Calculated properties

| Compound | Symmetry | Case | Method | Result |
|---|---|---|---|---|
| NaVO4H2 | Fdd2, #43 | compare: mixture | LDA against the same mixture | energy above the competing phase assemblage in the local-density approximation 8 meV per atom |
| NiRhSn4 | P4/mmm | (101) surface | RPBE | ΔE_ads(CH3) at the RPBE level 0.93 eV |